| crystal | case | functional | remark | result |
|---|---|---|---|---|
| amorphous InGaZnO₄ generated with a cooling rate of 270 K/ps | metal atom (of those within 4 Å) whose 1s level changes most at interstitial H (charge +1) | LAK ΔSCF on r2SCAN geometries | not checked against measurements; a learned potential made the glass; most sites include a lasting rearrangement of the glass | scatter (1σ) of the core-level In 3d binding-energy shift (over 9 sites where that is In) 0.23 eV |
| amorphous In-Zn-O with In:Zn = 1:3 | metal with a share of the trapped electrons at an O vacancy holding one H (charge -1; with two electrons trapped on metals) | LAK ΔSCF on r2SCAN geometries | not checked against measurements; a learned potential made the glass; most sites may ionize in a larger cell; some sites aren't minima in HSE06; some sites include a lasting rearrangement of the glass; most sites are probably less stable than at charge +1 | scatter (1σ) of the core-level In 3d binding-energy shift (over 21 sites where that is In) 0.22 eV; scatter (1σ) of the core-level Zn 2p binding-energy shift (over 25 sites where that is Zn) 0.23 eV |
| amorphous In-Ga-O with In:Ga = 3:1 | metal with a share of the trapped electrons at interstitial H (charge -1; with two electrons trapped on metals) | LAK ΔSCF on r2SCAN geometries | not checked against measurements; a learned potential made the glass; most sites may ionize in a larger cell; some sites aren't minima in HSE06; most sites include a lasting rearrangement of the glass; most sites are probably less stable than at charge +1 | scatter (1σ) of the core-level In 3d binding-energy shift (over 48 sites where that is In) 0.26 eV |